Crystal & Symmetry & Functional & N(E) within ~0.2 eV of E$_{F}$ [states/eV per atom] \\
\hline
Ge3Sn2C3 & P-6m2 & rev-vdW-DF2 & 0.390 \\